We ran DFT-PBEsol on aluminum nitride (space group P6_3mc) (WZ phase, relaxed [0001] tensile test, constant P = −2 GPa, σ and ε referenced to the hydrostatic state) and found that its true stress in tension at 15% strain is 38.4 GPa, its true stress in tension at 15.8% strain is 38.6 GPa, its true stress in tension at 17.5% strain is 37.9 GPa and its true stress in tension at 20% strain is 33.1 GPa.